At the HSE06-D3(BJ)//r2SCAN+rVV10 level, the ligand transfer F* + Hacac → acac* + HF, which hands acac to a top Zr atom (originally bonded to 5 F and 3 O) on F-terminated m-ZrO$_2$($\bar{1}$11) (18.0 F nm⁻²) (1.33 nm² slab cell) (remark: r2SCAN+rVV10 missed its lab check on barriers; the barrier may be largely the molecule's release from another site; the starting site has a lower form; the surface is metastable, as it has a lower form) shows an energy barrier from the adsorbed state of 1.07 eV and an E$_{TS}$ − E$_{separated}$ reactants of -0.32 eV.